Computed values

With HSE06 ΔSCF on r2SCAN+rVV10 geometries, we obtain for an N atom (bonded to 2 C and Si, and to Hf of the surface) of intact adsorbed trimethyl(pyrrolidino)silane on amorphous HfO2 surface at a coverage of 6.7 OH per nm² (adsorbed at an areal density of 0.84/nm²) (remark: its lab check passed, but had no case like this; one small patch, and a learned potential made the glass) a core-level N 1s binding energy (from the vacuum level of the adsorbate-free surface, calibrated to one measured line) of 403.30 eV.

Calculations on the H interstitial paired with the F interstitial in monoclinic ZnGaInO4 [P2/m] (Ga and Zn ordered in rows, charge 0, atom: O with 1 H at 0.97 Å, 2 Ga at 1.84 to 2.06 Å and 1 F at 2.24 Å, 1.0 Å from the defect) with HSE06 ΔSCF on r2SCAN geometries (remark: such values missed their lab check) yield a core-level O 1s binding-energy shift (relative to the same site in the perfect crystal) of 1.30 eV and a core-level O 1s binding-energy shift (relative to the mean over O's sites in the perfect crystal) of 1.58 eV.

Calculations on Al substituting for Au at an intrinsic stacking fault (ISF) on (111) in cubic Au [Fm-3m] (ΔE = E(site) − E(bulk site)) with PBEsol on rescaled r2SCAN geometries (VASP) (remark: not checked against measurements) yield a site energy (1.2 Å from the fault's middle, in hexagonal stacking) of -0.055 eV and a site energy (3.6 Å from the fault's middle, in cubic stacking) of -0.032 eV.

With DFT-r2SCAN, we obtain for an O atom (bonded to 4 Zn; to 1 In and 3 Zn without the defect; 2.98 Å from the defect) at an O vacancy holding one H (charge +1; as H on metal; the missing O was bonded to 1 In and 3 Zn; nearest metals In at 1.9 Å, Zn at 2.0 Å, Zn at 2.0 Å, Zn at 2.3 Å and Zn at 3.4 Å) in amorphous InZnO_x (In/Zn = 1/3) (remark: such values missed their lab check; a learned potential made the glass; includes a lasting rearrangement of the glass) a quadrupole coupling C_Q of ¹⁷O of -2.88 MHz and a field-gradient asymmetry η of 0.64.

With DFT-PBEsol, we obtain for a 4-atom Au cluster on bare WC(0001), ending in W (unreacted with the surface) (remark: the same calculation in r2SCAN+rVV10 missed its lab check; a larger cell may hold a lower, longer shape) an energy of the heaped or upright form less the flat-lying form of 0.71 eV.

With r2SCAN-D4//ωB97X-D3(BJ), we obtain for gas-phase ligand exchange between SiCl(CH3)3 and AlCl3 to form SiCl2(CH3)2 and Al(CH3)Cl2 (remark: not checked against measurements) an activation enthalpy at 298 K (from separated reactants, singlet path) of 123.1 kJ/mol.

With PBE0-D3(BJ)//ωB97X-D3(BJ), we obtain for gaseous GaH3(thf) (name: trihydrido(tetrahydrofuran)gallium) (remark: not checked against measurements; the ion is at best metastable; a dipole-bound anion wouldn't show in this basis) an adiabatic electron affinity (the anion is in loosely held pieces) of -0.04 eV.

Calculations on the band of the less bonded N-H stretch of hydrogen-bonded NH2 bonded to Ga (3 modes per cell) on GaN(0001) with 0.75 ML NH2 and 0.25 ML NH3 on the top-layer Ga atoms (cell covering 1.0 square nanometres) with DFT-PBEsol (remark: not checked against measurements; the slab has an unscreened polarization field) yield an infrared intensity (per cell, field normal to the surface) of 0.0 km/mol.